Within RPA, KPdF3 (Pm-3m) is found to have a coupling between nearest neighbours by the RPA (positive if antiferromagnetic) of 50.34 meV.